Computed values

When the (111) surface plane of Pt5Mg2Ge (space group Cmmm, no. 65) is calculated with r²SCAN, the surface energy is 1.68 J/m2. When the (100) surface plane of BeLi2GeO4 (space group I-4, no. 82) is calculated with r²SCAN, the surface energy is 1.47 J/m2. When the (120) surface of CaFeO(AsO4) (space group P212121) is calculated with r²SCAN+U, the surface energy is 0.83 J/m2. We ran r²SCAN on the (101) surface plane of HgMgTe2 (space group I-42d, no. 122) and found that its surface energy is 0.34 J/m2. We ran r²SCAN+rVV10 on the (0001) surface plane of In3Sc9N2 (space group P-3m1, no. 164) and found that its surface energy is 1.36 J/m2. When the (10-10) surface plane of Ru3Cr (space group P6_3/mmc, no. 194) is calculated with r²SCAN, the surface energy is 2.69 J/m2. When the (114) surface of TiCo2B4 (space group Immm) (no spin) is calculated with r²SCAN, the surface energy is 2.99 J/m2. We ran r²SCAN on the (10-2) surface plane of double perovskite UZnSr2O6 and found that its surface energy is 0.90 J/m2. We ran r²SCAN on the (130) surface plane of In8Ra8O19 (space group Cm, no. 8) (remark: may be polar) and found that its surface energy is 0.88 J/m2. We ran r²SCAN on the (001) surface of Rh2CdGa (space group P4/mmm) and found that its surface energy is 1.68 J/m2. When the (10-10) surface plane of AlY3N2 (space group P6_3/mmc, no. 194) is calculated with r²SCAN+rVV10, the surface energy is 1.26 J/m2. We ran r²SCAN+rVV10 on the (11-20) surface plane of SrRb4I6 (space group R-3c, no. 167) and found that its surface energy is 0.17 J/m2. We ran r²SCAN on the (112) surface plane of Zn3Sr2O5 (space group Immm, no. 71) and found that its surface energy is 1.00 J/m2. We ran r²SCAN on the (11-1) surface plane of Mo5Bi14O36 (space group C2, no. 5) (remark: may be polar) and found that its surface energy is 0.54 J/m2. When the (001) surface plane of Sc5O7 (space group C2/m, no. 12) is calculated with r²SCAN+rVV10, the surface energy is 1.53 J/m2. When the (110) surface of Mn3V2O8 (space group Cmce) is calculated with r²SCAN+U+rVV10, the surface energy is 1.00 J/m2.